Simulation summary

rhombohedral FeBiO3 (No. 161), Rh substitutional on Bi, substitution level 1/8 by PBEsol+U -> cell spin magnetic moment 0.000 Bohr magnetons, maximum atom-resolved spin moment 4.175 Bohr magnetons
Cu8Rh(110) surface (No. 139), slab thickness = 10.7 Å by DFT (r2SCAN) -> average DOS within approximately ±0.2 eV of the Fermi level 0.431 states/eV per atom
Mo5W4 (No. 139) by DFT (r2SCAN) -> cell volume per atom 15.8 Å³ per atom
Ru5VSc4 (No. 123), neutral Sc-on-Ru antisite defect (site 2 of 3), supercell of 40 atoms by DFT-PBEsol -> average DOS within approximately ±0.4 eV of the Fermi level 0.733 states/eV per atom
AuSrAs(11-20) surface (No. 187), slab thickness = 6.6 Å by DFT (r2SCAN) -> electron work function 3.59 eV
HfCoFeSi2(100) surface (No. 119), slab thickness = 7.5 Å by DFT-PBEsol -> electron work function 4.67 eV
Hf3Ge2 (P4/mbm) by DFT-PBEsol -> average DOS within approximately ±0.4 eV of the Fermi level 0.651 states/eV per atom
Ru2FeCrNb2 (No. 12) by SCAN+rVV10 (remark: doubtful) -> average DOS within approximately ±0.4 eV of the Fermi level 0.942 states/eV per atom, spin polarisation of the electronic states near the Fermi level -11.62 %, maximum atom-resolved spin moment 2.356 Bohr magnetons
TlAlPo2 (I4/mcm) by hybrid DFT (HSE06) -> cell volume per atom 33.8 Å³ per atom
CuPtTi2 (No. 123), neutral Cu-site vacancy, supercell of 32 atoms by DFT (r2SCAN) -> average DOS within approximately ±0.4 eV of the Fermi level 1.125 states/eV per atom
ZrHf2Sc8 (No. 2) by hybrid DFT (HSE06) -> computed energy gap 0.00 eV
Al4Cu2NiIr (No. 35) by r2SCAN+rVV10 -> average DOS within approximately ±0.4 eV of the Fermi level 0.270 states/eV per atom
Ru6Al5P (Immm), neutral Al vacancy (site 1 of 3), 24-atom cell, from the pure elements by optB88-vdW (remark: doubtful: it includes the strain energy of another functional's geometry) -> formation enthalpy 3.09 eV
Hf2Sb (No. 139), Si substitutional on Sb, substitution level 1/16 by DFT (r2SCAN) -> unit cell dimension a 3.681 Å, lattice constant c 9.523 Å, ⟨d⟩ from the doped site to its 10 NNs 3.001 Å, relative variation of the volume per atom -0.769 %
In3AgAuPdY3 (No. 143) by DFT (r2SCAN) -> average DOS within approximately ±0.4 eV of the Fermi level 0.423 states/eV per atom
wurtzite-stannite MnCu2GeS4, neutral Ge-on-Mn antisite defect, 32-atom host supercell, chemical potentials taken from the elemental phases by SevenNet-l3i5 (machine-learned potential) -> formation enthalpy 1.24 eV
ZnSrSb2 (No. 129), neutral Sb-site vacancy (8-fold site), 32-atom host supercell, chemical potentials taken from the elemental phases by rev-vdW-DF2 (remark: doubtful: it includes the strain energy of another functional's geometry) -> formation enthalpy 1.14 eV
Ga2Te5 (No. 12) by r2SCAN+D4 -> heat of formation -0.28 eV per atom
NbMo3S4Se4 (P-6m2), Sb substituting for Mo (next to 3 S and 3 Se), 8.33% Sb by r2SCAN+D3(BJ) -> unit cell dimension a 3.312 Å, lattice constant c 25.06 Å, ⟨d⟩ from the doped site to its 6 NNs 2.595 Å, relative variation of the volume per atom 1.970 %
BiZrSc (No. 129) by DFT-PBEsol (remark: without LO-TO splitting) -> highest phonon wavenumber at q = 0 (without LO–TO splitting) 236 cm^-1
Bi5Ba(100) surface (No. 71), slab thickness = 7.6 Å by DFT-PBEsol (remark: doubtful: the cell's symmetry or starting geometry may have kept it from a lower structure) -> specific surface energy 0.43 J/m2
GaNi2S3 (No. 9), neutral Ga-on-Ni antisite defect (site 2 of 2), 36-atom host supercell, chemical potentials taken from the elemental phases by MACE-MPA-0 (machine-learned potential) -> formation enthalpy -0.53 eV
SnCaSe2 (No. 123) by hybrid DFT (HSE06) -> cell volume per atom 26.8 Å³ per atom
MoW5Ta6 (No. 71), neutral Ta-site vacancy (next to 1 Mo and 7 W), 24-atom host supercell, chemical potentials taken from the elemental phases by hybrid DFT (HSE06) (remark: doubtful: it includes the strain energy of another functional's geometry) -> formation enthalpy 5.53 eV